Simulation summary

| compound | space group | method | result |
|---|---|---|---|
| YFeCrO5 | P21/c | r2SCAN+U | magnetisation 0.39 T |
| NbRb6I12 | R-3, no. 148 | r2SCAN+rVV10 | magnetisation 0.011 T; spin polarisation at Fermi level -100 % |
| AgPbMnBr6 | P312 | r2SCAN+U+rVV10 | magnetisation 0.18 T; spin polarisation at Fermi level 61 % |
| Zr2TiZnN | P4/mmm | r2SCAN | magnetisation 0.13 T; spin polarisation at Fermi level -28 % |
| cryolite-type sodium hexafluoromanganate(III) | - | r2SCAN+U | magnetisation 0.38 T |
| Pt14FeV | P4/mmm, no. 123 | r2SCAN | magnetisation 0.31 T; spin polarisation at Fermi level 4 % |
| AlCuNi14 | Amm2, no. 38 | r2SCAN | magnetisation 0.59 T; spin polarisation at Fermi level -65 % |
| Cr3TeI7 | P3m1, no. 156 | r2SCAN+U+rVV10 | magnetisation 0.29 T |
| IrCoAsO6 | P-31c, no. 163 | r2SCAN+U | magnetisation 0.12 T; spin polarisation at Fermi level 100 % |
| Tl3U2VSe6 | C2/m | r2SCAN+rVV10 | magnetisation 0.28 T |
| Ir2NiMn | P4/mmm, no. 123 | r2SCAN | magnetisation 0.71 T; spin polarisation at Fermi level 40 % |
| Al2Rh4NiMg | P4/mmm, no. 123 | r2SCAN | magnetisation 0.25 T; spin polarisation at Fermi level -10 % |
| TcBa2F8 | C2/m, no. 12 | r2SCAN | magnetisation 0.18 T |
| EuAu3(CN)6·3H2O | P6_3/mcm, no. 193 | r2SCAN+rVV10 | magnetisation 0.22 T; spin polarisation at Fermi level 67 % |
| IrCuBaO5 | P-1, no. 2 | r2SCAN | magnetisation 0.046 T; spin polarisation at Fermi level 23 % |
| L21 HfCo2Si | - | r2SCAN | magnetisation 0.45 T; spin polarisation at Fermi level 100 % |
| Fe2Ge | P-3m1, no. 164 | r2SCAN | magnetisation 1.46 T; spin polarisation at Fermi level -44 % |
| EuBN2 | R-3c, no. 167 | r2SCAN | magnetisation 1.47 T; spin polarisation at Fermi level 100 % |
| AlCo5 | P-62m, no. 189 | r2SCAN | magnetisation 1.48 T; spin polarisation at Fermi level -47 % |
| CuPt5Ni6 | Immm, no. 71 | r2SCAN | magnetisation 0.52 T; spin polarisation at Fermi level -67 % |
| YHf2Zn9 | R-3m | r2SCAN | magnetisation 0.11 T; spin polarisation at Fermi level -14 % |
| EuZnAsH | P3m1 | r2SCAN | magnetisation 1.16 T |
| AmKS2 | R-3m, no. 166 | r2SCAN+rVV10 | magnetisation 0.66 T; spin polarisation at Fermi level 100 % |
| dicesium hexachloroplutonate | P-3m1, no. 164 | r2SCAN+rVV10 | magnetisation 0.16 T |
| SnULi2Se4 | P2/m, no. 10 | r2SCAN | magnetisation 0.12 T |
| AuMnAg2Br6 | R3, no. 146 | r2SCAN+U+rVV10 | magnetisation 0.19 T; spin polarisation at Fermi level 47 % |
| RuCrTi2 | P4/mmm, no. 123 | r2SCAN | magnetisation 0.32 T; spin polarisation at Fermi level -74 % |
| Ti2MnRu | P4/mmm | r2SCAN | magnetisation 0.14 T; spin polarisation at Fermi level -54 % |
| Pa2Na2RbO7 | I4/mmm, no. 139 | r2SCAN | magnetisation 0.047 T; spin polarisation at Fermi level -49 % |
| AmI3 | R-3 | r2SCAN+rVV10 | magnetisation 0.40 T; spin polarisation at Fermi level 100 % |
| UTlCsBr6 | P-31c, no. 163 | r2SCAN+U | magnetisation 0.056 T |
| Fe2NaO3 | P2_1/m, no. 11 | r2SCAN+U | magnetisation 0.18 T |